DFT results

monoclinic Rb₂Mn(SeO₄)₂·6H₂O [P2₁/c]
functional: r²SCAN+U
distance to the next valence band of its spin: 0.00 eV
distance to the valence top of the other spin: 1.85 eV

monoclinic Nb₂CuP [P2₁/m]
functional: r²SCAN
colour CIELAB (L*): 77
colour CIELAB (a*): 1
colour CIELAB (b*): 1
colour CIELAB (C*): 2

tetragonal AcCuGa₆ [P4/mmm]
functional: r²SCAN
nearest neighbours (Ga–Ga): 2.49 Å
nearest neighbours (Cu–Ga): 2.57 Å
nearest neighbours (Ac–Ga): 3.39 Å

hexagonal CaMg₃Zn₃ [P6₃/m]
functional: r²SCAN
resistivity times mean free path along worst axis: 17.2 ×10⁻¹⁶ Ω m²